First-principles data

FeZnCs₆O₅ in Cm / r2SCAN+U+rVV10 / m*_DOS (electrons) 0.47 m0 / effective density of states at the conduction band edge at 300 K 8e+18 cm^-3 / energy separation to the next conduction band of the same spin 0.42 eV / effective mass of a hole (m*h) 39 m0 / valence-band density-of-states effective mass 14 m0 / Nv at 300 K 1.4e+21 cm^-3
AlB2-type TaB2 in P6/mmm / DFT (r2SCAN) / 450 nm reflectance 69 % / 550 nm reflectance 68 % / 633 nm reflectance 71 % / 650 nm reflectance 72 %
AlZn₂Ni₅ in I4/mmm / DFT (r2SCAN) / Fermi-level DOS projected onto Ni 3d orbitals (per eV per Ni atom) 0.65 / Fermi-level DOS projected onto Zn 3d orbitals (per eV per Zn atom) 0.016 / Fermi-level DOS projected onto Al 3p orbitals (per eV per Al atom) 0.27
TiAg₃S₄ in I4̄2m / DFT (r2SCAN) / worst-axis resistivity scaling figure of merit ρ0 × λ 68.4 ×10⁻¹⁶ Ω m²